DFT results

DFT (LDA) run on Sc8As4S3 (space group C2/m) finished: average DOS within approximately ±0.4 eV of the Fermi level = 0.435 states/eV per atom
rMS-RPBEl run on CsTcCl6 (space group R-3m) finished: average DOS within approximately ±0.4 eV of the Fermi level = 0.917 states/eV per atom
N12 run on La2Cu2O5 (space group Pbam), Pb substitutional on Cu (Pb_Cu), 1 in 8 finished: average DOS within approximately ±0.4 eV of the Fermi level = 0.231 states/eV per atom
r2SCAN-L run on Ru3CoNiAl5 (space group P4mm), neutral Ru vacancy (next to 8 Al, 1 Co and 5 Ru), 40-atom cell finished: average DOS within approximately ±0.4 eV of the Fermi level = 0.524 states/eV per atom
DFT (LDA) run on bcc W finished: average DOS within approximately ±0.4 eV of the Fermi level = 0.472 states/eV per atom
DFT-PBEsol run on Co5NiCu2 (space group Pmm2), Ru substituting for Co (next to 8 Co and 4 Cu), 1 in 20 finished: average DOS within approximately ±0.4 eV of the Fermi level = 1.135 states/eV per atom, spin polarisation near the Fermi level = -56.49 %, max. atomic spin moment m_s = 1.694 μB
MS1 run on Pt5Al3 (space group Pbam), Tl substituting for Al (next to 2 Al and 10 Pt), 1 in 12 finished: average DOS within approximately ±0.4 eV of the Fermi level = 0.286 states/eV per atom
DFT (r2SCAN) run on Y6Te3Se2 (space group C2/m), neutral Se vacancy defect (Vac_Se), 33-atom cell finished: average DOS within approximately ±0.4 eV of the Fermi level = 0.627 states/eV per atom
AM05 run on VRu2Zn (space group Immm) finished: average DOS within approximately ±0.4 eV of the Fermi level = 0.831 states/eV per atom
BEEF-vdW run on ScFe6Ge4 (space group R-3m), Sb substitutional on Ge (Sb_Ge) (10-fold site), 1 in 16 (remark: not the ground state) finished: average DOS within approximately ±0.4 eV of the Fermi level = 0.849 states/eV per atom, spin polarisation near the Fermi level = -25.27 %, total magnetic moment per cell = 53.6 μB, max. atomic spin moment m_s = 2.342 μB
r2SCAN+SOC run on TaNb2 (space group Cmmm), neutral interstitial H atom (H_i), 24-atom cell finished: average DOS within approximately ±0.4 eV of the Fermi level = 1.230 states/eV per atom
DFT (LDA) run on YZn2Al2 (space group I4/mmm) finished: average DOS within approximately ±0.4 eV of the Fermi level = 0.281 states/eV per atom
SOGGA run on MnGaAl (space group Amm2), Sn substitutional on Al (Sn_Al) (site 1 of 2), 1 in 12 finished: average DOS within approximately ±0.4 eV of the Fermi level = 0.543 states/eV per atom, spin polarisation near the Fermi level = -1.42 %, total magnetic moment per cell = 14.74 μB, max. atomic spin moment m_s = 1.433 μB
DFT (r2SCAN) run on Ti2AlC MAX phase, Ag substitutional on Al (Ag_Al), 1 in 8 finished: average DOS within approximately ±0.4 eV of the Fermi level = 0.455 states/eV per atom
r2SCAN+rVV10 run on PtPd4Ni4 (space group I4/mmm), Co substitutional on Ni (Co_Ni), 1 in 12 finished: average DOS within approximately ±0.4 eV of the Fermi level = 0.976 states/eV per atom, spin polarisation near the Fermi level = -69.86 %, total magnetic moment per cell = 17.53 μB, max. atomic spin moment m_s = 2.277 μB
TM run on Sc2Rh3Sn2 (space group R3m) finished: average DOS within approximately ±0.4 eV of the Fermi level = 0.432 states/eV per atom